low-density a-InGaZnO4 model with ρ = 5.24 g·cm⁻³, Zn atom (bonded to 5 O; 2.49 Å from the defect) at interstitial H (charge +1; as a hydroxyl; nearest metals Ga at 2.4 Å, Zn at 2.5 Å, In at 2.9 Å, Zn at 2.9 Å and Zn at 3.0 Å) by DFT-r2SCAN (remark: such values missed their lab check; a learned potential made the glass; includes a lasting rearrangement of the glass) → ⁶⁷Zn quadrupolar coupling constant C_Q 14.2 MHz, electric field gradient asymmetry parameter 0.76